First-principles data

With HSE06@PBE, we obtain for ordered Mg0.25Zn0.75S0.5Se0.5 [P3m1] a calculated band gap of 2.61 eV.

With optB88-vdW, we obtain for In2Ga2SbAs3 [R3m] a volume of 28.7 Å³/atom.

Calculations on ordered GaP0.5Sb0.5 [P-4m2] with PBE+D3(BJ) yield a bulk modulus of 62 GPa.

With PBE, we obtain for rutile IrO2 (remark: without LO-TO splitting) a highest zone-center phonon of 711 cm-1. As measured, IrO2 (P42/mnm) has a highest zone-centre phonon of 752 cm⁻¹ (rutile, A1g, highest of Raman-active modes only, Raman scattering).

With PBEsol, we obtain for CuGaS2 [P4/mmm] an elastic constant C13 of 75.00 GPa, an elastic constant C33 of 188.9 GPa, an elastic constant C44 of 49.93 GPa, a Poisson's ratio (Hill average) of 0.297, a longitudinal speed of sound in a polycrystal of 5.739 km/s and a transverse speed of sound in a polycrystal of 3.083 km/s.

Calculations on SrCaHf2O6 [P4/mmm] (at 4 GPa) with LDA yield a volume of 13.0 Å³/atom.

With TPSS, we obtain for Al3NPSb [P3m1] (+3% uniaxial strain along [11-20], other dimensions held) a density of states within about 0.2 eV of the Fermi level of 0.232 states/eV per atom, an energy relative to the unstrained cell of 4.974 meV/atom and a uniaxial stress, positive in tension of 2.866 GPa.

Calculations on PtTe [P63/mmc] with PBEsol yield a density of states within about 0.2 eV of the Fermi level of 0.558 states/eV per atom and a mean Fermi velocity of 6.543 10⁵ m/s.